Calculated properties

substitutional Pd at a top-layer Ni site of the Ni-terminated δ-Ni₂Si(100) surface, axes b < a < c by r2SCAN+rVV10 on rescaled rev-vdW-DF2 geometries (remark: the same calculation in rev-vdW-DF2 missed its lab check on pure metals) => segregation energy (from the like site 4.4 Å deep, negative if this site is favored) -0.56 eV
a-ZrO₂ on a-Al₂O₃, O atom (bonded to 3 Zr at 2.06 to 2.11 Å; 3.5 Å from the defect's centre; 4.9 Å into the amorphous ZrO2 from the interface) at interstitial H (charge +1; 5.1 Å into the amorphous ZrO2 from the interface) in a stack by PBEsol ΔSCF on HSE06 geometries (remark: atoms' shifts narrowly missed their lab check; one small model of the interface; includes a wider rearrangement of the stack) => core-level O 1s binding-energy shift (relative to the same atom without the defect) 0.03 eV, initial-state part of the O 1s shift (relative to the same atom without the defect) 0.03 eV, final-state (screening) part of the O 1s shift (relative to the same atom without the defect) 0.00 eV
H-terminated Si(111) with one H per top-layer Si atom, etch step (*Si)SiI3 + I(g) → *Si• + SiI4(g) (I• breaking the last Si-Si back bond; once the site has reacted with 2 HI), 1.15 nm² cell by rev-vdW-DF2//r2SCAN+rVV10 (remark: not checked against measurements; its electronic state is in doubt; other bonds change too; the path was followed in a higher electronic state; without the halogen atom's spin-orbit coupling) => reaction energy (from the separated reactants to the adsorbed products, before desorption) -1.90 eV
AlN, C–Si defect pair (C(N)–Si(Al)), charge +1, spin 1/2, about Cs symmetry, nucleus: Al with 4 N at 1.88 to 1.93 Å, 4.81 Å from the atom with the most spin by r2SCAN on HSE06 geometries (remark: the isotropic part lacks core polarization) => isotropic ²⁷Al hyperfine coupling a 4.00 MHz, axial ²⁷Al hyperfine coupling b (A∥ = a + 2b) 1.65 MHz
transition state of the gas-phase silylation Co(tmeda)Cl2 + SiHCl3 → Co(SiCl3)(tmeda)Cl + HCl, quartet path; tmeda: tetramethylethylenediamine by ωB97X-D3(BJ) => magnitude of the imaginary frequency 70 cm-1, total Hirshfeld charge on the first reactant's atoms 0.26 e, net spin population on the first reactant's atoms 2.89
gas-phase ligand exchange between NbBr₅ and SiH₂Cl₂ to form NbHBr₄ and SiHBrCl₂ by ωB97M-V//ωB97X-D3(BJ) => Eckart tunneling factor at the highest transition state (100 °C) 1, Eckart tunneling factor at the highest transition state (200 °C) 1, Eckart tunneling factor at the highest transition state (300 °C) 1, Eckart tunneling factor at the highest transition state (400 °C) 1
Rh(CH2CHCHCH2)Cp adsorbed on Rh(111) precovered with 1.9 (Cp) per nm², 1.57 nm² cell by RPBE//rev-vdW-DF2 (remark: the same calculation in rev-vdW-DF2 missed its lab check on clean surfaces) => formation energy (against Rh(CH2CHCHCH2)Cp(g)) 1.40 eV, change in adsorption energy from the clean surface (positive if weaker) 1.97 eV
2H-MoS₂, W–vacancy defect pair (W(Mo)–V(S)), 2H polytype, at the measured lattice, charge 0, atom: Mo with 5 S at 2.37 to 2.39 Å and 1 W at 3.06 Å, 2.4 Å from the defect by r2SCAN meta-GGA => Bader charge of Mo (ground state) 1.08 e, change in the Bader charge of Mo (from the perfect crystal) -0.16 e
wz-ZnO:Na,Sc with 8.33% Na and 8.33% Sc as percentages of all cation sites, stress-free, one quasi-random Zn40Na4Sc4O48 cell, single domain by r2SCAN meta-GGA (remark: the same calculation in r2SCAN+rVV10 missed its lab check) => piezoelectric constant d33 18.3 pm/V, piezoelectric constant d31 -8.0 pm/V, piezoelectric constant d15 -11.7 pm/V, piezoelectric constant d33,f of a clamped film (along c) 8.46 pm/V
(0001) surface of ruthenium with every fcc hollow occupied by one hydrogen atom, N atom (in C16H40N4Ta, which has no bond to the surface; bonded to 2 C and Ta; one of 2 alike) of reacted Ta(NtBu)(NEt2)3 (turned into C16H40N4Ta (with H from the slab, with no bond to the surface)), coverage 0.63 per nm² by PBEsol ΔSCF on r2SCAN+rVV10 geometries (remark: not checked against measurements; other products may be lower; the hole is probably overscreened in this small cell; a charge-transfer final state, so the main line may lie higher) => core-level N 1s binding-energy shift (relative to N bonded to 2 C and Ta in gaseous Ta(NtBu)(NEt2)3, after adding the adsorbate-free surface's work function) 0.92 eV
a bilayer of MoSSe (S-Mo-Se from the bottom) on MoSSe (Se-Mo-S from the bottom) in AbA BcB stacking, under a vertical pressure of 8 GPa, sites lettered from the bottom, anions in capitals by optB86b-vdW (remark: not checked against measurements) => electrostatic potential step (vacuum above minus below) -156.3 mV, interlayer shear mode of rigid layers 36.9 cm-1, interlayer breathing mode of rigid layers 65.8 cm-1, splitting of the top two valence bands at K 169 meV, mean electrostatic potential at the upper layer's atoms minus the lower's -152.5 mV
beta-Si₃N₄, Ge–Hf defect pair (Ge(Si)–Hf(Si)), charge -1, spin 1/2, about C1 symmetry, nucleus: Si with 4 N at 1.72 to 1.74 Å, 4.61 Å from the atom with the most spin by DD-PBE0 on HSE06 geometries (remark: this charge is never the stable one; the isotropic part lacks core polarization) => isotropic ²⁹Si hyperfine coupling a -65.9 MHz, axial ²⁹Si hyperfine coupling b (A∥ = a + 2b) -3.79 MHz
substitutional indium (In_Hf) near the interface in an amorphous HfO₂-on-In₃GaZn₂O₈ stack, both layers amorphous, 2.1 Å into the amorphous HfO2 from interface 2, at a site bonded to 7 O by TASK (remark: one site in one model; one charge is only metastable; the glass itself may hold the carrier; the same calculation in HSE06 missed its lab check) => transition level above valence band of amorphous In3GaZn2O8 (0/-1) -0.06 eV
MoC in P-6m2, In diffusion via vacancies, on C's site, paired with a vacancy of C, rich limits set by the pure elements or spontaneous vacancies, ignoring other compounds by PBEsol on r2SCAN geometries (remark: the same calculation in r2SCAN missed its lab check; an upper bound; diffusion in real samples may be far faster) => activation energy of diffusion with equilibrium vacancies (Mo-rich) 3.76 eV, activation energy of diffusion with equilibrium vacancies (C-rich) 4.21 eV
the gas-phase ligand exchange GeH3CH2CH3 + Zn(C2H5)2 → GeH2(CH2CH3)2 + ZnH(C2H5) by ωB97M-V//ωB97X-D3(BJ) => Eckart tunneling factor at the highest transition state (100 °C) 1, Eckart tunneling factor at the highest transition state (200 °C) 1, Eckart tunneling factor at the highest transition state (300 °C) 1, Eckart tunneling factor at the highest transition state (400 °C) 1
HfO₂ in Pca2₁, W-on-Hf substitution, net spin 2 μB at charge 0 and 3 μB at charge -1 by HISS (remark: a lower electronic state was found; such barriers missed their lab check, and real ones can be far lower) => classical capture barrier from the configuration-coordinate curves (electron capture at charge 0) 0.00 eV, Marcus capture barrier (electron capture at charge 0) 0.00 eV